Formula & System & Method & Remark & Core-level S 2p binding-energy shift (relative to S on Si's site at charge 0) [eV] & Final-state (screening) part of the S 2p shift (relative to S on Si's site at charge 0) [eV] \\
\hline
c-Si & Ge$_{\mathrm{Si}}$-S$_{\mathrm{Si}}$ pair, charge 0, atom: S with 3 Si at 2.36 to 2.39 Å and 1 Ge at 2.77 Å, part of the defect & r²SCAN ΔSCF & such values missed their lab check, which had only other elements; one k-point can split like atoms by about 0.3 eV; less sure, as charge may have moved towards the hole & -0.09 & 0.05 \\